Simulation summary

## Hf5Al2N3 [R-3m], neutral N vacancy (site 1 of 2), 40-atom cell, from the pure elements
GGA-PBEsol results
energy of formation: 4.75 eV

## HfTiMoNi [F-43m], neutral missing Mo atom, 32 atoms per supercell, pure elements as reference
r²SCAN results
energy of formation: 0.74 eV

## Hf3TaNb3C7 [Cm], neutral missing C atom (site 5 of 7), 42 atoms per supercell, pure elements as reference
MACE-MPA-0 (machine-learned potential) results
energy of formation: 0.80 eV

## ScIn4AlN6 [C2], neutral N vacancy (next to 3 In and 1 Sc), 36-atom cell, from the pure elements
GGA-PBEsol results
energy of formation: 1.88 eV

## Pb2AsI [R3m], neutral H in an interstitial position, 28 atoms per supercell, pure elements as reference
HSE results
remark: doubtful: it includes the strain energy of another functional's geometry
energy of formation: 0.75 eV

## Sn2Si3C2Ge3 [C2], neutral Si vacancy (site 1 of 2), 30-atom cell, from the pure elements
GGA-PBEsol results
energy of formation: 1.17 eV

## CaLaRh2 [P4/mmm], neutral missing Ca atom, 32 atoms per supercell, pure elements as reference
r2SCAN+SOC results
energy of formation: 2.61 eV

## Zr7TiN8 [P4/mmm], neutral missing Zr atom (site 1 of 3), 32 atoms per supercell, pure elements as reference
r²SCAN results
remark: doubtful
energy of formation: 3.14 eV

## In6AlAs4Sb3 [R3m], neutral missing In atom (site 1 of 6), 42 atoms per supercell, pure elements as reference
r2SCAN+D3(BJ)-ATM results
remark: doubtful: it includes the strain energy of another functional's geometry
energy of formation: 2.55 eV

## Hf2Ti2SSe7 [P3m1], neutral S on the Se site (site 5 of 7), 36 atoms per supercell, pure elements as reference
HSE06+D3(BJ) results
remark: doubtful: it includes the strain energy of another functional's geometry
energy of formation: -0.50 eV

## SrMgRh4 [F-43m], neutral missing Rh atom, 24 atoms per supercell, pure elements as reference
HSE results
remark: doubtful: it includes the strain energy of another functional's geometry
energy of formation: 0.99 eV

## Y6RuGa2 [P31m], neutral Ru on the Y site (12-fold site), 27 atoms per supercell, pure elements as reference
HSE results
remark: doubtful: it includes the strain energy of another functional's geometry
energy of formation: 0.80 eV